Na₂MnFeF₆ (No. 127) / r2SCAN / max. atomic spin moment ms: 4.590 μ_B
CrSiTe₃, nanosheet / HSE03 / max. atomic spin moment ms: 3.349 μ_B
LiVCl₄ (No. 109) / r2SCAN / max. atomic spin moment ms: 1.870 μ_B
Ca₃CoNiO₆ (No. 167) / r2SCAN / max. atomic spin moment ms: 1.700 μ_B